{"formula": "the reaction Ta((CH3)3CN)(N(CH3)2)3* → Ta((CH3)3CN)(N(CH3)2)2* + N(CH3)2* on N-terminated ε-TaN(10-11)", "xc": "rev-vdW-DF2", "length of the breaking Ta-N bond in the transition state [Å]": 2.89, "magnitude of the TS imaginary frequency with the slab atoms held fixed [cm^-1]": 49, "net Bader charge on the adsorbate in the activated complex [e]": -0.10, "ZPE correction to E_a,fwd [eV]": -0.06}